C5H4N2O2 [P21/m] (-3% uniaxial strain along [010]) was studied in HSE06+D3 (remark: doubtful), where its mean electron mass equals 2.74 m_e.

Within r2SCAN, monoclinic LiLu2NbO6 [P21/c] (+1.6% biaxial (010) strain at constant perpendicular cell length) is found to have a mean electron mass of 1.44 m_e.

Within HSE06+D3, monoclinic GeCl3F3Si [C2/m] (under 3 GPa) is found to have a mean electron mass of 0.73 m_e.

tetragonal CdGa2SiAs4 [I-42m] was studied in TASK, where its mean electron mass equals 0.09 m_e.

Within GLLB-SC, In3GaSe4 [P3m1] (-2.4% uniaxial strain along [11-20]) is found to have a mean electron mass of 0.13 m_e.

Within LDA, orthorhombic zirconium titanate [Pmmm] (remark: doubtful) is found to have a mean electron mass of 0.90 m_e.

tetragonal Cd4ZnSeTe4 [I-4m2] was studied in r2SCAN, where its mean electron mass equals 0.09 m_e.

Within HSE06, monoclinic Ba2YInAg2S2Se4 [C2/m] (uniaxial strain ε = +0.75% along [100]) is found to have a mean electron mass of 0.24 m_e.

triclinic Cu2ZnZrSSe3 [P1] was studied in PBEsol, where its mean electron mass equals 0.57 m_e.

rhombohedral Y6WO12 [R-3] (uniaxial strain ε = +1% along [0001]) was studied in PBEsol (remark: doubtful), where its mean electron mass equals 5.08 m_e.

Within PBEsol, monoclinic ScCuS2O8 [C2/m] (remark: doubtful: two programs disagree under PBEsol) is found to have a mean electron mass of 2.03 m_e.

monoclinic C8H8N2O2 [C2/c] (under 1.5 GPa) was studied in HSE06+D3(BJ), where its mean electron mass equals 1.76 m_e.